{"formula": "a-InGaZnO₄", "case": "In atom (bonded to 5 O; to 6 O without the defect; 2.35 Å from the defect) at an O vacancy (charge 0; the missing O was bonded to 2 In, 1 Ga and 1 Zn; nearest metals In at 2.1 Å, Zn at 2.2 Å, In at 2.3 Å, Ga at 2.4 Å and Zn at 3.3 Å)", "xc": "DFT (r2SCAN)", "remark": "not checked against measurements; a learned potential made the glass; with the core hole its sign may differ", "initial-state In 1s binding-energy shift (relative to its element's mean in the defect-free film) [eV]": 0.41, "initial-state In 1s binding-energy shift (relative to the same atom without the defect) [eV]": 0.40}